Computed values

1. α-cristobalite SiO2 (P41212, No. 92), (001)-oriented surface, 8.8 Å thick film: PBE+D3 conduction band minimum below the vacuum level 3.80 eV [observed: SiO2 (phase not stated): electron affinity = 0.9 eV]
2. MgHfO3 (C2/m, No. 12): GGA-PBEsol computed band gap 4.28 eV
3. W2MoSi6 (I4/mmm, No. 139), (110)-oriented surface, 9.1 Å thick film: GGA-PBEsol N(E) within ~0.2 eV of EF 0.457 states/eV per atom
4. TaNb5N6 (P-62m, No. 189): MACE-MPA-0 (machine-learned potential) atomic volume 10.9 Å³ per atom